{"formula": "β-Ga2O3", "sg": "C2/m", "case": "Os on Ga's site, charge +2, spin 3/2, on the Ga site with 6 O at a mean 2.00 Å, about Cs symmetry, nucleus: O with 2 Ga at 1.90 to 2.06 Å and 1 Os at 1.92 Å, 1.92 Å from the atom with the most spin, mean of 2 alike", "xc": "r2SCAN on HSE06 geometries", "¹⁷O CQ [MHz]": 4.59, "Voronoi spin population of the atom [electrons]": 0.190}
{"formula": "wurtzite AlN", "sg": "P63mc", "case": "Ga on Al's site next to a vacancy of Al, charge -3, atom: N with 3 Al at 1.78 to 1.80 Å, 2.1 Å from the defect", "xc": "PBEsol ΔSCF on r2SCAN geometries", "remark": "such values missed their lab check", "EB(N 1s) − EB(N 1s, perfect crystal) [eV]": -2.91}
{"formula": "anatase titanium dioxide", "case": "substitutional vanadium impurity at the Ti site, net spin 1 μB at charge 0 and 2 μB at charge -1", "xc": "r²SCAN", "remark": "the host also self-traps holes; such energies were too low in their lab check", "vertical emission energy for radiative capture of a hole by the defect in charge state -1 [eV]": 1.79}
{"formula": "reaction Al(C2H5)(Cp)* → Al(Cp)* + C2H5* on Al/Cu-terminated θ-CuAl2(101)", "xc": "harmonic transition-state theory on RPBE//rev-vdW-DF2", "log10(kf/s⁻¹) at 200 °C": 7.3, "log10(kf/s⁻¹) at 300 °C": 8.2, "log10(kf/s⁻¹) at 400 °C": 8.8, "log10 kb (s⁻¹ per site, unit coverages) at 300 °C": 3.5}
{"formula": "diamond cubic Si", "sg": "Fd-3m", "case": "C on Si's site next to In on Si's site, charge 0, spin 1/2, about Cs symmetry, nucleus: Si with 4 Si at 2.36 Å, 3.78 Å from the atom with the most spin, mean of 2 alike, the lower in isotropic coupling's size of 2 such", "xc": "HSE", "remark": "the cell is far too small for this state; the isotropic part lacks core polarization", "smallest-magnitude principal value of the ²⁹Si hyperfine tensor [MHz]": 0.18, "²⁹Si principal hyperfine coupling constant (intermediate in magnitude) [MHz]": 0.24, "largest-magnitude principal component of A(²⁹Si) [MHz]": -6.72}
{"formula": "the product complex of the gas-phase abstraction Al(CH3CH(CH3)O)(CH3)2 + NH2 → Al(CH3CH(CH3)O)(CH2)(CH3) + NH3", "case": "doublet", "xc": "r2SCAN-D4//ωB97X-D3(BJ)", "remark": "not checked against measurements", "H − H(separated reactants) at 298 K [kJ/mol]": -132.2}
{"formula": "SiO2", "sg": "P41212", "case": "cleavage on the (101) plane, α-cristobalite structure, cut between atomic planes 0.43 Å apart, with O outermost on both sides", "xc": "r²SCAN", "areal density of broken bonds [per nm²]": 4.7, "longitudinal modulus along the plane normal [GPa]": 97}
{"formula": "zirconium silicate", "sg": "I41/amd, tetragonal", "case": "complex of a substitutional F impurity at the O site and a missing O atom (F_O–V_O), charge -2, spin 1/2, about Cs symmetry, nucleus: Zr with 7 O at 2.23 to 2.79 Å and 1 Si at 2.52 Å, with the most spin", "xc": "PBEsol on HSE06 geometries", "remark": "hardly checked against measurements for such a metal; the orbital term is left out, and may be large; the isotropic part lacks core polarization", "⁹¹Zr anisotropic hyperfine coupling constant b (A∥ = a + 2b) [MHz]": 14.9}
{"formula": "Zn2SnO4 (P4122), with 25% of Sn replaced by Ti (3.1 × 10^21 cm^-3)", "case": "periodic array of neutral dopants, at the undoped r2SCAN lattice, no spin-orbit coupling", "xc": "LAK on r2SCAN geometries", "remark": "not checked against measurements", "folding-corrected conduction band slope dE/dk relative to the undoped band's, at the energy one electron per dopant would fill up to": 0.91, "conduction-band spectral weight after unfolding, at the energy one electron per impurity atom would reach [%]": 81, "projection of the conduction band onto Ti atoms at the Fermi energy for one electron per dopant atom [%]": 8.5, "fraction of the conduction band on the replaced host atom prior to doping, at the filling level for one electron per dopant [%]": 5.7}
{"formula": "unsupported 3-cation-layer (111) slab cleaved from ferroelectric o-HfO2 (Pca21)", "case": "polar axis c, 1×2 cell, with 1 × (O²⁻ added on the positive face and O²⁻ taken off on the negative face) per 90 Å² cell", "xc": "HSE06 on r2SCAN+rVV10 geometries", "remark": "not checked against measurements", "total-energy difference from the pristine slab per charge pair introduced at the surfaces (negative = stabilizing) [eV]": -0.237, "shift in bulk-based ionization potential from the bare-slab value (averaged over both surfaces) [eV]": -0.06}
{"formula": "wurtzite GaN", "sg": "P63mc", "case": "W on Ga's site, charge +1, spin 1, about C3v symmetry, nucleus: Ga with 4 N at 1.94 to 1.98 Å, 3.28 Å from the atom with the most spin, mean of 3 alike", "xc": "PBEsol on HSE06 geometries", "nuclear quadrupole coupling constant (NQCC) of gallium-69 [MHz]": 10.6, "Voronoi spin population of the atom [electrons]": 0.018}
{"formula": "a-InGaO (In:Ga = 1:5)", "case": "O atom (bonded to 1 In and 2 Ga; to 3 Ga without the defect; 3.51 Å from the defect) at interstitial H (charge -1; as H on metal; nearest metals Ga at 1.5 Å, Ga at 2.7 Å, Ga at 2.9 Å, In at 3.2 Å and Ga at 3.3 Å)", "xc": "LAK on r2SCAN geometries", "remark": "such values missed their lab check; a learned potential made the glass; usually not the lowest form at this charge; includes a lasting rearrangement of the glass", "¹⁷O C_Q [MHz]": 6.02}
{"formula": "amorphous indium gallium zinc oxide with an atomic ratio of In:Ga:Zn = 3:2:1", "case": "O atom (neighbours In at 2.03 Å (which has 4 O), Ga at 2.12 Å (4 O), In at 2.15 Å (6 O), In at 2.28 Å (5 O); 2.33 Å from the defect) at an O vacancy holding one H (charge +1; as H on metal; the missing O was bonded to 1 In, 1 Ga and 1 Zn; nearest metals Ga at 1.8 Å, Zn at 1.9 Å, In at 2.3 Å, Ga at 3.2 Å and Ga at 3.5 Å)", "xc": "LAK on r2SCAN geometries", "remark": "such values missed their lab check; a learned potential made the glass", "¹⁷O C_Q [MHz]": -1.93, "EFG asymmetry parameter η": 0.64}
{"formula": "the gas-phase dissociative electron attachment e⁻ + Si(iBu)Cl3 → Si(iBu)Cl2⁻ + Cl", "xc": "CCSD(T)//ωB97X-D3(BJ)", "remark": "not checked against measurements", "0 K thermochemical threshold energy [eV]": 2.52}
{"formula": "IrCl(CO)3 adsorbed on Ir(111) precovered with 3.9 C2H5 per nm²", "case": "1.03 nm² cell", "xc": "r2SCAN+rVV10//rev-vdW-DF2", "remark": "the same calculation in rev-vdW-DF2 missed its lab check on clean surfaces; the layer rearranges into a higher form than its reference, and a lower one may exist; an adsorbed state may be short-lived; it may split as it lands", "adsorption energy E_ads (negative = bound) [eV]": -3.28, "shift in adsorption energy vs. the clean surface (positive if weaker) [eV]": 0.68}
{"formula": "amorphous indium gallium zinc oxide with an atomic ratio of In:Ga:Zn = 3:1:2", "case": "O atom (bonded to 2 In, 1 Ga and 1 Zn; 3.78 Å from the defect) at interstitial H (charge -1; as H on metal; nearest metals Zn at 1.7 Å, In at 1.9 Å, In at 2.2 Å, In at 2.8 Å and In at 3.2 Å)", "xc": "LAK on r2SCAN geometries", "remark": "such values missed their lab check; a learned potential made the glass; usually not the lowest form at this charge", "¹⁷O C_Q [MHz]": 1.55}
{"formula": "O vacancy with 2 N in place of 2 O beside it near the interface of amorphous HfO2 on amorphous SiO2", "case": "0.3 Å into the amorphous HfO2 from interface 1", "xc": "TASK", "remark": "one site in one model; involves a charge at which two N have bonded as N2 or its anion; the defect moves or rebonds away from this site; includes a wider rearrangement of the stack; an unsure charge correction; the same calculation in HSE06 missed its lab check", "trap energy ET − EV for the +4/0 transition, with respect to the a-HfO2 valence band [eV]": 1.63}
{"formula": "gas-phase dissociative attachment (e + Mn(SiH3)(CO)5 → SiH3⁻ + Mn(CO)5)", "xc": "ωB97M-V//ωB97X-D3(BJ)", "remark": "not checked against measurements", "0 K thermochemical threshold energy [eV]": 1.25}
{"formula": "bare GaAs(111)A-(2×2)", "case": "reaction AsH3(g) → AsH2* + H* (dissociative adsorption; AsH2 goes to the Ga atom and H to the As atom) at two bonded surface atoms (bare Ga and bare As), 1.66 nm² cell", "xc": "transition-state theory on RPBE//r2SCAN+rVV10", "remark": "r2SCAN+rVV10 missed its lab check on barriers", "log₁₀ of the rate of crossing the barrier from the gas, per free site, in s⁻¹, at p = 1 Torr and T = 400 °C": -6.3, "log₁₀ of the rate of crossing the barrier from the gas, per free site, in s⁻¹, at p = 1 Torr and T = 550 °C": -4.6, "log₁₀ of the rate of crossing the barrier from the gas, per free site, in s⁻¹, at p = 1 Torr and T = 700 °C": -3.4}
{"formula": "adsorbed Ni(CH2CHCH2)2 on Ni–Si-terminated NiSi(010) (lattice constants ordered b < a < c)", "xc": "RPBE//rev-vdW-DF2", "remark": "the same calculation in rev-vdW-DF2 missed its lab check; some starts fell apart, so it may be short-lived", "adsorption energy E_ads (negative = bound) [eV]": -1.68, "formation energy with Ni(s), CH4(g) and H2(g) as reference states [eV]": 6.07}
{"formula": "atomic H adsorbed on Al-terminated RuAl(100) precovered with 20.5 H per nm²", "case": "1.07 nm² cell", "xc": "rev-vdW-DF2", "remark": "this method missed its lab check on clean surfaces", "formation energy w.r.t. H2 gas [eV]": -0.09, "shift in adsorption energy vs. the clean surface (positive if weaker) [eV]": 0.11}
{"formula": "the gas-phase protolysis MoBr4 + HCl → MoBr3Cl + HBr", "xc": "PW6B95-D3(BJ)//ωB97X-D3(BJ)", "remark": "the same calculation in ωB97M-V missed its lab check on activation energies; part of the path wasn't followed, so the barrier may be higher", "activation enthalpy ΔH‡ at 298 K for the triplet pathway from isolated reactants [kJ/mol]": 57.5}
{"formula": "yttrium oxide", "sg": "Ia-3, cubic", "case": "bixbyite-type structure, in tension along [110], other stresses relaxed", "xc": "r²SCAN", "remark": "not checked against measurements", "nominal tensile strain at the stress maximum [%]": 17.5}
{"formula": "(001)-oriented rock-salt MgO/ZnO superlattice", "case": "1 and 1 cation planes in turn, stress-free, space group P4/mmm, pseudocubic axes a ≤ b", "xc": "LDA", "remark": "the same calculation in r2SCAN+rVV10 missed its lab check", "soft-mode wavenumber along a [1/cm]": 189, "soft-mode frequency (E ∥ b) [1/cm]": 189, "soft-mode frequency (E ∥ c) [1/cm]": 259, "a-axis soft-mode contribution normalized to the a-axis ionic dielectric constant": 0.19, "soft-mode dielectric strength normalised to the sum over all polar phonons (E ∥ b)": 0.19, "soft-mode fraction of the ionic dielectric constant along c": 0.52}
{"formula": "HfZrO4", "sg": "Pc", "case": "Al on Zr's site next to F on O's site, polar orthorhombic phase, Hf and Zr in alternate (001) planes, charge +1, spin 1/2, on the O site with 2 Hf and 1 Zr at a mean 2.11 Å, about C1 symmetry, nucleus: Zr with 7 O at 2.08 to 2.26 Å, 3.6 Å from the atom with the most spin", "xc": "PBEsol on HSE06 geometries", "remark": "a lower, rearranged state exists; the isotropic part is numerically unsure by about 3 MHz; the isotropic part lacks core polarization", "isotropic component of the ⁹¹Zr hyperfine tensor [MHz]": 5.82}
{"formula": "a shorted capacitor of polar (Pca21) HfO2 (001) between Mo(110) electrodes", "case": "8 cation planes thick, bcc Mo strained to fit the film, abrupt single-domain model, polarization counted from cubic fluorite, with 1/2 O removed and 1/2 N added for each outermost cation at its top interface, at the top electrode", "xc": "LDA on r2SCAN+rVV10 geometries", "remark": "the same calculation in r2SCAN+rVV10 missed its lab check; includes any change in the interface's bonding", "n-type Schottky barrier for P away from the electrode relative to P toward it [eV]": 0.49}
{"formula": "platinum dialuminide", "sg": "Fm-3m, cubic", "case": "fluorite-type structure, under a constant hydrostatic pressure of 4 GPa", "xc": "GGA-PBEsol", "cell length a [Å]": 5.843, "lab value": "PtAl2 (cF12, Fm-3m) at ambient pressure: a = 5.92 Å"}
{"formula": "a-SiOₓ with x = 1.75 and one extra Rh atom", "case": "charge 0, mean over cells", "xc": "PBEsol on r2SCAN geometries", "remark": "not checked against measurements; the glass is a bond-switching model", "effective migration barrier over 10 Å, measured from the lowest site [eV]": 2.38}
{"formula": "disilicon dinitride oxide", "sg": "Cmc21, orthorhombic", "case": "sinoite structure, axes c < b < a, in shear on (001) along [010], other stresses relaxed", "xc": "r²SCAN", "minimum phonon frequency over q-points commensurate with a small supercell at a shear strain of 21% (excluding acoustic modes at Γ, imaginary given as negative) [THz]": 4.74}
{"formula": "bare cubic TaN(100), distorted", "case": "C atom (bonded to H and 3 F) of intact adsorbed CHF3, coverage 0.65 per nm²", "xc": "r2SCAN ΔSCF on r2SCAN+rVV10 geometries", "remark": "not checked against measurements; the thin slab distorts; the surface is metastable, as it has a lower form; the slab is probably too thin, so it may be 0.4 eV off", "C 1s CLS after adding the surface's pre-adsorption work function (ref. C bonded to H and 3 F in CHF3 gas) [eV]": -2.72, "initial-state part of the C 1s shift (relative to C bonded to H and 3 F in gaseous CHF3, after adding the adsorbate-free surface's work function) [eV]": 0.54, "final-state (screening) part of the C 1s shift (relative to C bonded to H and 3 F in gaseous CHF3, after adding the adsorbate-free surface's work function) [eV]": -3.26}
{"formula": "amorphous InGaZnO4", "case": "Ga atom (bonded to 4 O; 3.99 Å from the defect) at an O vacancy with one H 2.3 Å away (charge +1; as H on metal; the missing O was bonded to 1 In, 1 Ga and 2 Zn; the metals nearest to the vacant site are Ga at 2.0 Å, Zn at 2.2 Å, Zn at 2.4 Å, In at 3.0 Å and Ga at 3.1 Å)", "xc": "r²SCAN", "remark": "not checked against measurements; a learned potential made the glass; without the cell's charged background, about 0.2 eV higher per unit of positive charge; with the core hole its sign may differ", "Ga 1s BE shift (initial state only) vs. mean Ga BE of the defect-free film [eV]": 0.15, "Ga 1s binding energy shift in the initial-state approximation, relative to the same atom without the defect [eV]": -0.01}
{"formula": "WOF4 on Si-terminated tetragonal WSi2(112) in the presence of preadsorbed chlorine (6.4 × 10¹⁴ atoms/cm²)", "case": "1.24 nm² cell", "xc": "r2SCAN+rVV10//rev-vdW-DF2", "remark": "the same calculation in rev-vdW-DF2 missed its lab check on clean surfaces; the surface itself rearranges; the layer has a lower arrangement that the search missed; may include a further rebuilding of the surface", "adsorption energy E_ads (negative = bound) [eV]": -0.62}